Calculated properties

We ran HISS on O-site vacancy in 5:1 Ga:Zn amorphous oxide (cation atomic ratio) (Fermi energy at EC, chemical potential set by ½O₂) (remark: a learned potential made the glass; not checked against measurements) and found that its formation energy standard deviation among defect sites, charge +2 is 0.66 eV.
When Cl interstitial in 4:1:1 (In:Ga:Zn) amorphous In-Ga-Zn oxide (Fermi energy at EC, chemical potential set by ½Cl₂) is calculated with HSE06 (relaxed in HSE06) (remark: a learned potential made the glass; not checked against measurements), the formation energy standard deviation among defect sites, charge -1 is 0.30 eV.
We ran DD-PBE0 on O-site vacancy in 1:1 Ga:Sn amorphous oxide (cation atomic ratio) (Fermi energy at EC, chemical potential set by ½O₂) (remark: a learned potential made the glass; not checked against measurements; some of its traps are shallow in r2SCAN, and may ionise in a larger cell; at some sites another trap is over 1 eV lower) and found that its formation energy standard deviation among defect sites, charge 0 is 0.57 eV.
We ran HISS on the fluorine-on-oxygen substitutional defect in amorphous indium-gallium-zinc oxide (In:Ga:Zn molar ratio of 2:1:2) (at EF = E_CBM, against ½F₂ and ½O₂) (remark: a learned potential made the glass; not checked against measurements; some sites trap no further electrons) and found that its formation energy standard deviation among defect sites, charge +1 is 0.44 eV.
When O-site vacancy in 5:1 In:Sc amorphous oxide (cation atomic ratio) (Fermi energy at EC, chemical potential set by ½O₂) is calculated with HISS (remark: a learned potential made the glass; not checked against measurements), the formation energy standard deviation among defect sites, charge +2 is 0.76 eV.
We ran HISS on O-site vacancy in 1:1 Sn:Zn amorphous oxide (cation atomic ratio) (Fermi energy at EC, chemical potential set by ½O₂) (remark: a learned potential made the glass; not checked against measurements; some of its traps are shallow in r2SCAN, and may ionise in a larger cell) and found that its formation energy standard deviation among defect sites, charge 0 is 0.54 eV.
We ran DD-PBE0 on an O vacancy in amorphous Sn-Zn oxide (Sn:Zn = 1:2) (Fermi level at the conduction band minimum, against ½O2) (remark: a learned potential made the glass; not checked against measurements; some of its traps are shallow in r2SCAN, and may ionise in a larger cell) and found that its formation energy standard deviation among defect sites, charge 0 is 0.35 eV.
We ran HSE06 (relaxed in HSE06) on an O vacancy in amorphous In-Si-Zn oxide (In:Si:Zn = 3:1:2) (Fermi level at the conduction band minimum, against ½O2) (remark: a learned potential made the glass; not checked against measurements; some of its traps are shallow in r2SCAN, and may ionise in a larger cell) and found that its formation energy standard deviation among defect sites, charge 0 is 0.72 eV.
We ran r2SCAN on oxygen vacancy (V_O) in amorphous indium gallium zinc oxide with In:Ga:Zn = 2:1:3 (Fermi energy at EC, chemical potential set by ½O₂) (remark: a learned potential made the glass; not checked against measurements) and found that its formation energy standard deviation among defect sites, charge +2 is 0.73 eV.